First-principles data

Q: What does rev-vdW-DF2 give for H2 adsorbed on Ru(0001) with an O precoverage of 11.8 nm⁻² (cell cross-section 1.02 nm^2) (remark: this method missed its lab check on clean surfaces; a stray imaginary mode, so a lower structure may lie near)?
A: The E_ads (negative if bound) is -0.07 eV.

Task: estimate the r²SCAN result for an In–B defect pair (InSi–BSi) in silicon (Si) (lowest-energy structure taken separately for each charge).
Answer: relaxation volume of the defect with charge -1, electron chemical potential at the VBM -5.0 Å^3, Ω_rel for q = -1 with EF at the conduction-band minimum -2.2 Å^3, gradient of formation energy against tensile biaxial strain, (001) plane, charge -1, p-type limit (EF at VBM) 38 meV/%, strain derivative of the defect formation energy for uniaxial stress along [110] (tensile strain positive), charge state -1, EF at the VBM, minimum over defect orientations 1 meV/% and max ∂E_form/∂ε for [110] uniaxial stress, tension positive, maximum taken over orientations, charge state q = -1, εF = VBM 34 meV/%

Q: What does r2SCAN-D4//ωB97X-D3(BJ) give for the gas-phase dissociative electron attachment e⁻ + Rh(PF3)4 → Rh(PF3)3 + PF3⁻ (remark: not checked against measurements)?
A: The thermodynamic energy threshold E_thr at 0 K is 1.62 eV.

Task: estimate the harmonic transition-state theory on optB88-vdW//rev-vdW-DF2 result for *CH2NH2 → *CH2 + *NH2 on the Si-terminated (111) facet of NiSi2 (remark: the same calculation in rev-vdW-DF2 missed its lab check on barriers).
Answer: base-10 logarithm of the forward reaction rate constant in s⁻¹ at 200 °C 3.6, base-10 logarithm of the forward reaction rate constant in s⁻¹ at 300 °C 5.2, base-10 logarithm of the forward reaction rate constant in s⁻¹ at 400 °C 6.3 and log10 of the reverse rate coefficient in s⁻¹ per surface site at 300 °C, for unit coverages of the reacting species 1.6

Q: What does r2SCAN+rVV10 give for the band of the bend of OH bonded to Si (mixed with the Si-O stretch of OH bonded to Si; motion of the slab's own bonds; the higher in wavenumber of 2 such; one mode per cell) at the reacting site before the step O-H* + SiMe3Cl → O-SiMe2Cl* + CH4 on amorphous SiO2 with 4.1 OH per nm² (1.5 nm² cell) (remark: one small patch, and a learned potential made the glass; less sure, as it couples to atoms that were held)?
A: The share of the assigned vibration in the band is 61 %.

Task: estimate the ωB97X-D3(BJ) result for gaseous CoMe (name: methylcobalt).
Answer: Hirshfeld charge on Co 0.18 e, total Hirshfeld charge of the methyl group -0.18 e, Hirshfeld spin population on the Co atom 1.99 and integrated Hirshfeld spin density on the methyl group 0.01

Task: estimate the r2SCAN+rVV10 result for a rearranged, initially bare monoclinic HfO2(001) surface at an adsorbed HF coverage of 0.9 nm⁻² (1.05 nm^2 surface supercell) (remark: from a provisional projection).
Answer: average F–Hf ICOHP of added F bonded to 1 Hf -6.30 eV and average covalent bond order ICOBI between F and Hf for newly added F bonded to 1 Hf 0.69

Task: estimate the a mean-field microkinetic model on rev-vdW-DF2 (worse than guessing on published processes) result for thermal ALD of IrAl on Al/Ir-terminated IrAl(110) from Ir(EtCp)(cod), then Al(CH3)3, then H2 (doses: 10 Pa for 2 s then 100 Pa for 10 s then 100 Pa for 10 s, with 5 s purges, cod: 1,5-cyclooctadiene) (remark: this model missed its lab check; the model has no sink for the precursor's carbon, so any that stays limits growth; the cycles deposit an excess of the co-reactant's metal, with solid Al4C3 favoured).
Answer: net Al GPC at 400 °C 14 atoms/nm² and net Ir GPC at 400 °C 0.00 atoms/nm²

Task: estimate the PBEsol result for a single Rh adatom on bare TaC(100) (unreacted with the surface) (remark: the same calculation in r2SCAN+rVV10 missed its lab check).
Answer: Eb = E_slab + E_atom − E_slab+atom 5.60 eV

Task: estimate the r²SCAN result for polar orthorhombic HfO2 (space group 29) with a cation-site Ce fraction of 6.25% ((111) thin film under 0% epitaxial strain, equal biaxial, one Hf30Ce2O64 SQS supercell, single-domain, Cartesian 1 along the longest lattice vector of the polar cell, 3 along +P with fluorite as the zero of polarization) (remark: not checked against measurements).
Answer: e33 -1.31 C m⁻², e31 -1.80 C m⁻², e32 -1.45 C m⁻², e15 -0.26 C m⁻² and e24 0.63 C m⁻²

Q: What does r2SCAN-D4//ωB97X-D3(BJ) give for the gas-phase dissociative ionization e⁻ + HfCl2(OtBu) → HfCl(OtBu)⁺ + Cl + 2 e⁻ (remark: not checked against measurements)?
A: The thermodynamic energy threshold E_thr at 0 K is 11.83 eV.

Q: What does r2SCAN on r2SCAN+rVV10 geometries give for a surface Rh atom (bonded to 9 Rh, and to O of the adsorbate; 0.1 Å above the adsorbate-free surface's top heavy atom; one of 3 alike) beside the adsorbed product of the step OH* → O* + H* (earlier: OH is adsorbed alone) on bare Rh(111) surface (surface coverage 1.01 nm⁻²) (remark: the product may have lower forms)?
A: The Bader charge on Rh in the ground state is 0.19 e and the Bader charge on core-ionised Rh, counting the hole's positive charge is 0.06 e.